Calculated properties

## Ru3V2 (space group I4/mmm), neutral ruthenium vacancy (4-fold site), 25-site supercell, μ_V at the V-rich limit
LAK results
remark: doubtful: it includes the strain energy of another functional's geometry
energy of formation: 0.76 eV

## Sr2Ir4InSb3 (space group P-4m2), neutral Ir vacancy (site 3 of 3), 40-atom cell, from the pure elements
PET-OMAD-S (machine-learned potential) results
energy of formation: 0.04 eV